* γ''-NbNi3 [I4/mmm], at 300 K: DFT-r2SCAN (remark: metallic, and in good metals electrons carry most of the heat; the lattice part leaves out scattering by electrons, so may be too high) electronic contribution to the thermal conductivity at 300 K (Wiedemann–Franz law) 66 W m-1 K-1, lattice contribution to the thermal conductivity 22 W m-1 K-1, lattice thermal conductivity κ_pure of isotopically pure material 25 W m-1 K-1, lattice thermal conductivity at a grain size of 100 nm 16 W m-1 K-1, thermal diffusivity of the lattice 6.8 mm²/s, volumetric specific heat at constant volume 3.19 MJ/(m³ K), heat-capacity-weighted mean anharmonic linewidth relative to frequency (%) 0.50
* marcasite-type RuN2, T = 300 K: DFT-r2SCAN (remark: metallic, and in good metals electrons carry most of the heat; the lattice part leaves out scattering by electrons, so may be too high) electronic contribution to the thermal conductivity at 300 K (Wiedemann–Franz law) 23 W m-1 K-1, lattice contribution to the thermal conductivity parallel to a 24 W m-1 K-1, b-axis lattice thermal conductivity 41 W m-1 K-1, κ_L along c 25 W m-1 K-1
* In3SnO6 [R-3, no. 148], T = 300 K: DFT-r2SCAN (remark: metallic, and in good metals electrons carry most of the heat; the lattice part leaves out scattering by electrons, so may be too high) electronic contribution to the thermal conductivity at 300 K (Wiedemann–Franz law) 44 W m-1 K-1, lattice contribution to the thermal conductivity 4.5 W m-1 K-1, lattice thermal conductivity κ_pure of isotopically pure material 4.5 W m-1 K-1, lattice thermal conductivity at a grain size of 100 nm 2.9 W m-1 K-1, thermal diffusivity of the lattice 1.8 mm²/s, volumetric specific heat at constant volume 2.56 MJ/(m³ K), heat-capacity-weighted mean anharmonic linewidth relative to frequency (%) 3.3
* Ni3Ti-type TiPd3, T = 300 K: DFT-r2SCAN (remark: metallic, and in good metals electrons carry most of the heat; the lattice part leaves out scattering by electrons, so may be too high) electronic contribution to the thermal conductivity at 300 K (Wiedemann–Franz law) 20 W m-1 K-1, lattice contribution to the thermal conductivity 4.1 W m-1 K-1, lattice thermal conductivity κ_pure of isotopically pure material 4.2 W m-1 K-1, lattice thermal conductivity at a grain size of 100 nm 3.4 W m-1 K-1, thermal diffusivity of the lattice 1.5 mm²/s, volumetric specific heat at constant volume 2.67 MJ/(m³ K), heat-capacity-weighted mean anharmonic linewidth relative to frequency (%) 1.4
* CaF2-type NiSi2, T = 300 K: DFT-r2SCAN (remark: metallic, and in good metals electrons carry most of the heat; the lattice part leaves out scattering by electrons, so may be too high) electronic contribution to the thermal conductivity at 300 K (Wiedemann–Franz law) 63 W m-1 K-1, lattice contribution to the thermal conductivity 35 W m-1 K-1, lattice thermal conductivity κ_pure of isotopically pure material 37 W m-1 K-1, lattice thermal conductivity at a grain size of 100 nm 25 W m-1 K-1, thermal diffusivity of the lattice 13 mm²/s, volumetric specific heat at constant volume 2.71 MJ/(m³ K), heat-capacity-weighted mean anharmonic linewidth relative to frequency (%) 0.53
* CoGa3 [P4_2/mnm, no. 136], T = 300 K: DFT-r2SCAN (remark: metallic, and in good metals electrons carry most of the heat; the lattice part leaves out scattering by electrons, so may be too high) electronic contribution to the thermal conductivity at 300 K (Wiedemann–Franz law) 10 W m-1 K-1, a-axis lattice thermal conductivity of a single 100 nm grain 1.9 W m-1 K-1, grain-interior phonon thermal conductivity parallel to b at 100 nm grain size 1.9 W m-1 K-1, κ_L ∥ c (within one 100 nm grain) 1.2 W m-1 K-1
* VPd2 [Immm, no. 71], T = 300 K: DFT-r2SCAN (remark: metallic, and in good metals electrons carry most of the heat; the lattice part leaves out scattering by electrons, so may be too high) electronic contribution to the thermal conductivity at 300 K (Wiedemann–Franz law) 45 W m-1 K-1, lattice contribution to the thermal conductivity 10 W m-1 K-1, lattice thermal conductivity κ_pure of isotopically pure material 10 W m-1 K-1, lattice thermal conductivity at a grain size of 100 nm 7.8 W m-1 K-1, thermal diffusivity of the lattice 3.7 mm²/s, volumetric specific heat at constant volume 2.72 MJ/(m³ K), heat-capacity-weighted mean anharmonic linewidth relative to frequency (%) 0.94
* CoRu3 [P-6m2, no. 187], T = 300 K: DFT-r2SCAN (remark: metallic, and in good metals electrons carry most of the heat; the lattice part leaves out scattering by electrons, so may be too high) Wiedemann–Franz estimate of the electron thermal conductivity in PBEsol at 300 K 75 W m-1 K-1, lattice contribution to the thermal conductivity 16 W m-1 K-1, lattice thermal conductivity κ_pure of isotopically pure material 20 W m-1 K-1, lattice thermal conductivity at a grain size of 100 nm 13 W m-1 K-1, thermal diffusivity of the lattice 5.5 mm²/s, volumetric specific heat at constant volume 2.97 MJ/(m³ K), heat-capacity-weighted mean anharmonic linewidth relative to frequency (%) 0.47
* MoSi2-type Ti2Pd, T = 300 K: DFT-r2SCAN (remark: metallic, and in good metals electrons carry most of the heat; the lattice part leaves out scattering by electrons, so may be too high) electronic contribution to the thermal conductivity at 300 K (Wiedemann–Franz law) 47 W m-1 K-1, lattice contribution to the thermal conductivity parallel to a 10 W m-1 K-1, b-axis lattice thermal conductivity 10 W m-1 K-1, κ_L along c 8.9 W m-1 K-1
* AlB2-type NbB2, T = 300 K: DFT-r2SCAN (remark: metallic, and in good metals electrons carry most of the heat; the lattice part leaves out scattering by electrons, so may be too high) electronic contribution to the thermal conductivity at 300 K (Wiedemann–Franz law) 74 W m-1 K-1, lattice contribution to the thermal conductivity parallel to a 94 W m-1 K-1, b-axis lattice thermal conductivity 94 W m-1 K-1, κ_L along c 62 W m-1 K-1 [experiment: thermal conductivity 16.7 W/(m K) (296 K), thermal conductivity 17 W/(m K) (296 K)]
* orthorhombic Y3Ge5, T = 300 K: DFT-r2SCAN (remark: metallic, and in good metals electrons carry most of the heat; the lattice part leaves out scattering by electrons, so may be too high) electronic contribution to the thermal conductivity at 300 K (Wiedemann–Franz law) 6.0 W m-1 K-1, lattice contribution to the thermal conductivity 1.3 W m-1 K-1, lattice thermal conductivity κ_pure of isotopically pure material 1.3 W m-1 K-1, lattice thermal conductivity at a grain size of 100 nm 1.1 W m-1 K-1, thermal diffusivity of the lattice 0.72 mm²/s, volumetric specific heat at constant volume 1.85 MJ/(m³ K), heat-capacity-weighted mean anharmonic linewidth relative to frequency (%) 2.8
* Hf3AlN [Cmcm, no. 63], T = 300 K: DFT-r2SCAN (remark: metallic, and in good metals electrons carry most of the heat; the lattice part leaves out scattering by electrons, so may be too high) electronic contribution to the thermal conductivity at 300 K (Wiedemann–Franz law) 24 W m-1 K-1, lattice contribution to the thermal conductivity 20 W m-1 K-1, lattice thermal conductivity κ_pure of isotopically pure material 21 W m-1 K-1, lattice thermal conductivity at a grain size of 100 nm 11 W m-1 K-1, thermal diffusivity of the lattice 9.0 mm²/s, volumetric specific heat at constant volume 2.19 MJ/(m³ K), heat-capacity-weighted mean anharmonic linewidth relative to frequency (%) 0.23 [experiment: Hf3AlN (phase not stated): thermal conductivity 11.7 W/(m K) (ceramic)]
* NbS [P-6m2], at 300 K: DFT-r2SCAN (remark: metallic, and in good metals electrons carry most of the heat; the lattice part leaves out scattering by electrons, so may be too high) electronic contribution to the thermal conductivity at 300 K (Wiedemann–Franz law) 40 W m-1 K-1, lattice contribution to the thermal conductivity parallel to a 23 W m-1 K-1, b-axis lattice thermal conductivity 23 W m-1 K-1, κ_L along c 36 W m-1 K-1
* ScTe [P6_3/mmc, no. 194], T = 300 K: DFT-r2SCAN (remark: metallic, and in good metals electrons carry most of the heat; the lattice part leaves out scattering by electrons, so may be too high) electronic contribution to the thermal conductivity at 300 K (Wiedemann–Franz law) 9.0 W m-1 K-1, a-axis lattice thermal conductivity of a single 100 nm grain 2.7 W m-1 K-1, grain-interior phonon thermal conductivity parallel to b at 100 nm grain size 2.7 W m-1 K-1, κ_L ∥ c (within one 100 nm grain) 4.6 W m-1 K-1
* Zr3O [P6_322, no. 182], T = 300 K: DFT-r2SCAN (remark: metallic, and in good metals electrons carry most of the heat; the lattice part leaves out scattering by electrons, so may be too high) electronic contribution to the thermal conductivity at 300 K (Wiedemann–Franz law) 6.6 W m-1 K-1, a-axis lattice thermal conductivity of a single 100 nm grain 6.5 W m-1 K-1, grain-interior phonon thermal conductivity parallel to b at 100 nm grain size 6.5 W m-1 K-1, κ_L ∥ c (within one 100 nm grain) 10 W m-1 K-1
* Ni3C [R-3c, no. 167], T = 300 K: DFT-r2SCAN (remark: metallic, and in good metals electrons carry most of the heat; the lattice part leaves out scattering by electrons, so may be too high) electronic contribution to the thermal conductivity at 300 K (Wiedemann–Franz law) 26 W m-1 K-1, lattice contribution to the thermal conductivity parallel to a 6.1 W m-1 K-1, b-axis lattice thermal conductivity 6.1 W m-1 K-1, κ_L along c 7.5 W m-1 K-1
* L12 TaRh3, T = 300 K: DFT-r2SCAN (remark: metallic, and in good metals electrons carry most of the heat; the lattice part leaves out scattering by electrons, so may be too high) electronic contribution to the thermal conductivity at 300 K (Wiedemann–Franz law) 87 W m-1 K-1, lattice contribution to the thermal conductivity 23 W m-1 K-1, lattice thermal conductivity κ_pure of isotopically pure material 23 W m-1 K-1, lattice thermal conductivity at a grain size of 100 nm 17 W m-1 K-1, thermal diffusivity of the lattice 8.6 mm²/s, volumetric specific heat at constant volume 2.72 MJ/(m³ K), heat-capacity-weighted mean anharmonic linewidth relative to frequency (%) 0.35
* MoN [P6_3/mmc, no. 194], T = 300 K: DFT-r2SCAN (remark: metallic, and in good metals electrons carry most of the heat; the lattice part leaves out scattering by electrons, so may be too high) electronic contribution to the thermal conductivity at 300 K (Wiedemann–Franz law) 39 W m-1 K-1, lattice contribution to the thermal conductivity 25 W m-1 K-1, lattice thermal conductivity κ_pure of isotopically pure material 31 W m-1 K-1, lattice thermal conductivity at a grain size of 100 nm 17 W m-1 K-1, thermal diffusivity of the lattice 7.8 mm²/s, volumetric specific heat at constant volume 3.16 MJ/(m³ K), heat-capacity-weighted mean anharmonic linewidth relative to frequency (%) 0.75 [experiment: MoN (phase not stated): thermal conductivity 16 W/(m K) (ceramic, 298 K, pressed and sintered)]
* C40 TaGe2, T = 300 K: DFT-r2SCAN (remark: metallic, and in good metals electrons carry most of the heat; the lattice part leaves out scattering by electrons, so may be too high) electronic contribution to the thermal conductivity at 300 K (Wiedemann–Franz law) 17 W m-1 K-1, lattice contribution to the thermal conductivity 8.7 W m-1 K-1, lattice thermal conductivity κ_pure of isotopically pure material 9.2 W m-1 K-1, lattice thermal conductivity at a grain size of 100 nm 5.4 W m-1 K-1, thermal diffusivity of the lattice 3.6 mm²/s, volumetric specific heat at constant volume 2.44 MJ/(m³ K), heat-capacity-weighted mean anharmonic linewidth relative to frequency (%) 0.48 [experiment: thermal conductivity 0.35 W/(cm K)]
* Fe2AlB2 MAB phase, T = 300 K: DFT-r2SCAN (remark: metallic, and in good metals electrons carry most of the heat; the lattice part leaves out scattering by electrons, so may be too high) Wiedemann–Franz estimate of the electron thermal conductivity in PBEsol at 300 K 23 W m-1 K-1, lattice contribution to the thermal conductivity 45 W m-1 K-1, lattice thermal conductivity κ_pure of isotopically pure material 47 W m-1 K-1, lattice thermal conductivity at a grain size of 100 nm 26 W m-1 K-1, thermal diffusivity of the lattice 14 mm²/s, volumetric specific heat at constant volume 3.30 MJ/(m³ K), heat-capacity-weighted mean anharmonic linewidth relative to frequency (%) 0.51
* CoNiSi4 [P4/mmm], at 300 K: DFT-r2SCAN (remark: metallic, and in good metals electrons carry most of the heat; the lattice part leaves out scattering by electrons, so may be too high) electronic contribution to the thermal conductivity at 300 K (Wiedemann–Franz law) 120 W m-1 K-1, lattice contribution to the thermal conductivity 38 W m-1 K-1, lattice thermal conductivity κ_pure of isotopically pure material 40 W m-1 K-1, lattice thermal conductivity at a grain size of 100 nm 24 W m-1 K-1, thermal diffusivity of the lattice 14 mm²/s, volumetric specific heat at constant volume 2.73 MJ/(m³ K), heat-capacity-weighted mean anharmonic linewidth relative to frequency (%) 0.42
* CrIr3 [Pm-3m], at 300 K: DFT-r2SCAN (remark: metallic, and in good metals electrons carry most of the heat; the lattice part leaves out scattering by electrons, so may be too high) Wiedemann–Franz estimate of the electron thermal conductivity in PBEsol at 300 K 87 W m-1 K-1, lattice contribution to the thermal conductivity 13 W m-1 K-1, lattice thermal conductivity κ_pure of isotopically pure material 13 W m-1 K-1, lattice thermal conductivity at a grain size of 100 nm 9.4 W m-1 K-1, thermal diffusivity of the lattice 4.6 mm²/s, volumetric specific heat at constant volume 2.85 MJ/(m³ K), heat-capacity-weighted mean anharmonic linewidth relative to frequency (%) 0.68
* NiAs-type AlAs, T = 300 K: DFT-r2SCAN (remark: metallic, and in good metals electrons carry most of the heat; the lattice part leaves out scattering by electrons, so may be too high) electronic contribution to the thermal conductivity at 300 K (Wiedemann–Franz law) 19 W m-1 K-1, a-axis lattice thermal conductivity of a single 100 nm grain 3.0 W m-1 K-1, grain-interior phonon thermal conductivity parallel to b at 100 nm grain size 3.0 W m-1 K-1, κ_L ∥ c (within one 100 nm grain) 5.1 W m-1 K-1
* TaMoN [P4/nmm], at 300 K: DFT-r2SCAN (remark: metallic, and in good metals electrons carry most of the heat; the lattice part leaves out scattering by electrons, so may be too high) PBEsol+SOC carrier thermal conductivity LσT at 300 K 63 W m-1 K-1, lattice contribution to the thermal conductivity 42 W m-1 K-1, lattice thermal conductivity κ_pure of isotopically pure material 51 W m-1 K-1, lattice thermal conductivity at a grain size of 100 nm 22 W m-1 K-1, thermal diffusivity of the lattice 15 mm²/s, volumetric specific heat at constant volume 2.74 MJ/(m³ K), heat-capacity-weighted mean anharmonic linewidth relative to frequency (%) 0.24